| compound | symmetry | theory | electron effective mass [m₀] |
|---|---|---|---|
| monoclinic Lu2TaBiO8 | C2 | DFT-r2SCAN | 0.92 |